{"formula": "Cs2Co2Ga2O7", "sg": "C2/m", "xc": "PBE+U", "net magnetization [Bohr magnetons per atom]": 0.00}
{"formula": "Ba2CuCrF8 (barium copper chromium fluoride)", "sg": "Fmmm", "case": "biaxially strained by +0.75% in the (100) plane", "xc": "DFT-PBE", "net magnetization [Bohr magnetons per atom]": 0.38}
{"formula": "K2NiO2 (potassium nickel oxide)", "sg": "I4/mmm", "case": "-3% (001) biaxial strain, out-of-plane dimension fixed", "xc": "DFT-PBEsol", "net magnetization [Bohr magnetons per atom]": 0.40}
{"formula": "MnFe3 intermetallic", "sg": "P2/m", "xc": "AM05", "net magnetization [Bohr magnetons per atom]": 1.77}